polar orthorhombic (Pca21) HfO2 with La on 12.5% of the cation sites and compensating vacancies on 3.12% of the O sites ((111) film, 0% biaxial strain, Hf28La4O62 SQS cell, single domain, axis 1 = long axis, axis 3 ∥ P (fluorite reference)) was studied in DFT (LDA) (remark: not checked against measurements; the polar phase is strongly distorted), where its clamped-film piezoelectric coefficient d33,f along the film normal equals -0.72 pm/V. Within r²SCAN+rVV10, Y-doped wurtzite AlN with Y on 16.7% of cation sites (film orientation (0001), -2% biaxial strain, single quasi-random Al40Y8N48 supercell, mono-domain) (remark: this method missed its lab check) is found to have a clamped-film piezoelectric coefficient d33,f along the film normal of 4.15 pm/V. Within r²SCAN+rVV10, polar orthorhombic (Pca21) Hf0.5Zr0.5O2 with Gd on 12.5% of the cation sites and compensating vacancies on 3.12% of the O sites ((111) film, -2% biaxial strain, Hf14Zr14Gd4O62 SQS cell, single domain, axis 1 = long axis, axis 3 ∥ P (fluorite reference)) (remark: not checked against measurements) is found to have a clamped-film piezoelectric coefficient d33,f along the film normal of -2.73 pm/V. Within r²SCAN+rVV10, polar orthorhombic (Pca21) ZrO2 with Gd on 6.25% of the cation sites and compensating vacancies on 1.56% of the O sites ((111) film, +1% biaxial strain, Zr30Gd2O63 SQS cell, single domain, axis 1 = long axis, axis 3 ∥ P (fluorite reference)) (remark: not checked against measurements) is found to have a clamped-film piezoelectric coefficient d33,f along the film normal of 0.25 pm/V. polar orthorhombic (Pca21) ZrO2 with Sr on 3.12% of the cation sites and compensating vacancies on 1.56% of the O sites ((111) film, +1% biaxial strain, Zr31SrO63 SQS cell, single domain, axis 1 = long axis, axis 3 ∥ P (fluorite reference)) was studied in DFT-r2SCAN (remark: not checked against measurements), where its clamped-film piezoelectric coefficient d33,f along the film normal equals -2.34 pm/V. wurtzite AlN with Lu on 8.33% of the cation sites ((0001) film at +3% biaxial strain, one quasi-random Al44Lu4N48 cell, single domain) was studied in DFT-r2SCAN (remark: the same calculation in r2SCAN+rVV10 missed its lab check), where its clamped-film piezoelectric coefficient d33,f along the film normal equals 9.09 pm/V. Within DFT (LDA), Ga-doped wurtzite Al0.67Sc0.33N with Ga on 8.33% of cation sites (film orientation (0001), -1% biaxial strain, single quasi-random Al28Sc16Ga4N48 supercell, mono-domain) (remark: the same calculation in r2SCAN+rVV10 missed its lab check) is found to have a clamped-film piezoelectric coefficient d33,f along the film normal of 10.62 pm/V. Within DFT-PBEsol, polar orthorhombic (Pca21) HfO2 with Er on 6.25% of the cation sites and compensating vacancies on 1.56% of the O sites ((001) film, -2% biaxial strain, Hf30Er2O63 SQS cell, single domain, axis 1 = long axis, axis 3 ∥ P (fluorite reference)) (remark: not checked against measurements) is found to have a clamped-film piezoelectric coefficient d33,f along the film normal of -1.79 pm/V. Within r²SCAN+rVV10, polar orthorhombic (Pca21) ZrO2 with Y on 12.5% of the cation sites and compensating vacancies on 3.12% of the O sites ((111) film, 0% biaxial strain, Zr28Y4O62 SQS cell, single domain, axis 1 = long axis, axis 3 ∥ P (fluorite reference)) (remark: not checked against measurements; a more distorted form of the stress-free polar phase is lower) is found to have a clamped-film piezoelectric coefficient d33,f along the film normal of -0.49 pm/V. Within DFT-PBEsol, polar orthorhombic (Pca21) HfO2 with Ti on 12.5% of the cation sites ((111) film at -2% biaxial strain, one quasi-random Hf28Ti4O64 cell, single domain, axis 1 the long one and 3 along the polarization as counted from fluorite) (remark: not checked against measurements) is found to have a clamped-film piezoelectric coefficient d33,f along the film normal of -2.37 pm/V. Within DFT-HSE06, Al-doped polar orthorhombic (Pca2_1) ZrO2 with Al on 6.25% of cation sites, compensating vacancies on 1.56% and uncompensated vacancies on 1.56% of the O sites (no applied stress, random alloy modelled by one Zr30Al2O62 SQS, single-domain, axis convention: 1 the longest axis, 3 parallel to P on the fluorite-referenced branch) (remark: not checked against measurements) is found to have a substrate-clamped piezoelectric response d33,f along c of -3.07 pm/V. Within r²SCAN+rVV10, polar orthorhombic (Pca21) HfO2 with Al on 6.25% of the cation sites and compensating vacancies on 1.56% of the O sites ((111) film, +1% biaxial strain, Hf30Al2O63 SQS cell, single domain, axis 1 = long axis, axis 3 ∥ P (fluorite reference)) (remark: not checked against measurements) is found to have a clamped-film piezoelectric coefficient d33,f along the film normal of -1.97 pm/V.